[r2SCAN+rVV10] Ti₄CO₂ (P3̄m1): ρ_calc = 5.02 g cm⁻³, E_hull (compound itself excluded from the hull) = 184 meV/atom, atomization energy per atom = 6.57 eV/atom, density of states at the Fermi level = 0.49 per eV per atom